Relaxed structures from a DFT study of Mg on Si's site next to O on C's site in SiC (P63mc); 4H polytype, on the Si site with 4 C at 1.88 to 1.89 Å and the C site with 4 Si at 1.88 to 1.90 Å

They can include metastable forms, forms that only their symmetry keeps from distorting, and reference structures, such as a clean host or a free molecule. Many lattices were held, and may come from another functional. Learned potentials proposed many of the starting structures, and made any amorphous part.

A supercell with the defect (79 C, 1 Mg, 1 O and 79 Si atoms), relaxed in r2SCAN:
160
Lattice="-6.1558 10.6622 0 7.6948 -2.6655 -10.0772 -12.3116 -5.3311 0" pbc="T T T"
Si -6.156 -5.32 -10.076
Si -3.094 -5.327 -10.076
Si -6.159 -0.013 -10.074
Si -3.074 -0.015 -10.067
Si 0.006 -0.002 -10.075
Si -4.683 2.603 -10.066
Si -1.471 2.608 -10.064
C -6.158 -5.327 -8.184
C -3.083 -5.331 -8.185
C -7.696 -2.664 -8.188
C -4.618 -2.665 -8.187
C -1.54 -2.666 -8.188
C 1.54 -2.666 -8.193
C 4.618 -2.666 -8.19
C -9.227 0.001 -8.188
C -6.15 0 -8.187
C -3.078 -0.002 -8.185
C -0.002 0.005 -8.19
C 3.076 0 -8.191
C -10.769 2.667 -8.188
C -7.689 2.67 -8.192
C -4.597 2.678 -8.215
C -1.559 2.68 -8.214
C 1.534 2.671 -8.193
C -6.158 5.331 -8.191
C 0.003 5.333 -8.188
C -3.078 5.321 -8.034
Si -4.62 -6.221 -7.561
Si -6.157 -3.555 -7.556
Si -3.078 -3.554 -7.557
Si 0.007 -3.555 -7.562
Si -7.696 -0.889 -7.556
Si -4.616 -0.896 -7.55
Si -1.536 -0.892 -7.557
Si 1.54 -0.896 -7.561
Si 4.614 -0.896 -7.563
Si -9.233 1.778 -7.561
Si -6.156 1.779 -7.565
Si -3.078 1.774 -7.558
Si 0 1.779 -7.563
Si 3.074 1.774 -7.563
Si -7.692 4.451 -7.561
Si 1.537 4.451 -7.559
Si -3.077 7.089 -7.552
Si -0.004 7.109 -7.561
Si -4.602 4.468 -7.543
Si -1.554 4.469 -7.542
C -7.696 -6.218 -5.66
C -9.24 -3.555 -5.671
C -6.156 -3.553 -5.657
C -3.08 -3.553 -5.657
C -10.768 -0.887 -5.664
C -7.693 -0.888 -5.665
C -4.616 -0.894 -5.653
C -1.539 -0.889 -5.667
C 1.536 -0.886 -5.664
C -12.312 1.776 -5.66
C -9.231 1.777 -5.664
C -6.151 1.78 -5.676
C -3.079 1.783 -5.671
C -0.007 1.779 -5.671
C -10.775 4.441 -5.661
C -7.699 4.444 -5.661
C -6.151 7.106 -5.666
C -4.636 4.432 -5.644
C -1.521 4.433 -5.643
C -3.078 7.124 -5.645
Si -6.159 -5.333 -5.054
Si -9.235 5.331 -5.053
Si -3.078 5.331 -5.054
Si -7.703 -2.666 -5.046
Si -4.617 -2.669 -5.024
Si -1.529 -2.667 -5.045
Si -12.308 -0.004 -5.033
Si -9.231 -0.002 -5.039
Si -6.155 0.003 -5.042
Si -3.075 0.005 -5.04
Si -0.002 0 -5.041
Si 3.074 0 -5.043
Si -10.773 2.66 -5.045
Si -7.692 2.666 -5.045
Si -4.619 2.668 -5.032
Si -1.538 2.669 -5.032
Si 1.536 2.667 -5.043
Si -6.156 5.331 -5.035
Si -4.613 7.999 -5.036
Si -1.541 7.996 -5.038
C -9.233 -5.332 -3.151
C -10.78 -2.667 -3.155
C -7.708 -2.672 -3.169
C -6.154 0.007 -3.168
C -3.077 0.007 -3.167
C -0.001 0 -3.15
C -10.769 2.66 -3.15
C -7.692 2.665 -3.156
C -3.079 5.33 -3.153
C -7.683 7.992 -3.168
C -4.617 -2.676 -3.096
C -12.308 0.001 -3.144
C -9.232 -0.002 -3.149
C -13.846 2.664 -3.146
C -4.617 2.662 -3.147
C -1.542 2.663 -3.147
C -12.311 5.323 -3.139
C -9.234 5.326 -3.139
C -6.16 5.332 -3.145
C -4.613 7.998 -3.147
Si -10.773 6.197 -2.616
Si -10.775 -4.442 -2.521
Si -7.702 -4.433 -2.532
Si -12.316 -1.778 -2.517
Si -9.241 -1.781 -2.516
Si -6.195 -1.759 -2.501
Si -3.037 -1.758 -2.499
Si -13.852 0.883 -2.521
Si -10.77 0.88 -2.517
Si -7.691 0.886 -2.516
Si -4.615 0.882 -2.518
Si -1.54 0.89 -2.511
Si -12.31 3.535 -2.526
Si -9.229 3.538 -2.529
Si -15.386 3.552 -2.52
Si -6.152 3.553 -2.52
Si -3.079 3.553 -2.519
Si -7.687 6.232 -2.529
Si -4.614 6.221 -2.522
Si -6.149 8.884 -2.513
C -6.317 -1.695 -0.692
O -10.775 6.005 -0.71
C -9.069 8.968 -0.691
C -10.761 -4.439 -0.626
C -12.32 -1.768 -0.623
C -9.273 -1.782 -0.622
C -13.853 0.886 -0.624
C -10.775 0.89 -0.622
C -7.709 0.916 -0.624
C -4.616 0.885 -0.627
C -1.521 0.918 -0.619
C -12.301 3.544 -0.628
C -15.37 3.556 -0.623
C -9.241 3.555 -0.63
C -6.158 3.559 -0.625
C -3.083 3.557 -0.623
C -13.818 6.23 -0.636
C -7.724 6.232 -0.633
C -4.621 6.223 -0.625
C -6.114 8.882 -0.62
Si -12.307 -5.33 -0.003
Si -7.704 -2.628 -0.009
Si -12.313 -0.001 0.001
Si -9.234 -0.002 -0.002
Si -6.17 -0.009 -0.015
Si -3.057 -0.008 -0.014
Si -16.912 2.67 0.001
Si -4.617 2.656 -0.003
Si -15.385 5.332 -0.001
Si -6.157 5.333 -0.001
Si -3.084 5.327 0.001
Mg -10.773 8.013 -0.031
Si -7.684 8.036 -0.006
